Computed values

the Zn(0001)/BaMg2Bi2(0001) interface was studied in r2SCAN+rVV10 (remark: this method failed a lab check: work of separation), where its ideal work of separation equals 0.757 J m-2.

Within r2SCAN+rVV10, the CuInS2(110)/K2SiF6(110) interface is found to have an ideal work of separation of 0.311 J m-2, a shortest film–substrate distance of 2.29 angstrom and an interfacial dipole of 0.464 eV.

Within r2SCAN+rVV10, Cu(111) deposited on HfO2(001) (baddeleyite structure) (remark: this method failed a lab check: a work of adhesion's change between two substrates) is found to have an ideal work of separation of 1.06 J m-2, an adhesion work (no more than twice the surface energy of the metal) of 1.06 J m-2 and a contact angle (CA) of 115 degrees.

the Zr(10-11)/Ba2PbO4(001) interface was studied in r2SCAN+rVV10 (remark: this method failed a lab check: work of separation), where its ideal work of separation equals 5.02 J m-2.

Within r2SCAN+rVV10, the Ba3SnO(100)/TiAlN2(001) [rock salt (100)] interface is found to have an ideal work of separation of 1.13 J m-2, a shortest film–substrate distance of 2.78 angstrom and a Φ(Ba3SnO) − Φ(TiAlN2) of 1.33 eV.

Within r2SCAN+rVV10, the CaCd2Sb2(0001)/BaO(100) interface is found to have an ideal work of separation of 0.837 J m-2, a shortest film–substrate distance of 2.33 angstrom and an interfacial dipole of 2.31 eV.

the SrSi6N8(010)/TiO2(101) (P42/mnm) interface, coincidence cell 3 was studied in r2SCAN+rVV10, where its ideal work of separation equals 2.19 J m-2, its shortest film–substrate distance equals 1.72 angstrom and its interfacial dipole equals 0.667 eV.

Within r2SCAN+rVV10, the c-BN(110)/hexagonal MoTe2(0001) interface, coincidence cell 2 is found to have an ideal work of separation of 0.322 J m-2, a shortest film–substrate distance of 3.44 angstrom and an interfacial dipole of -0.0615 eV.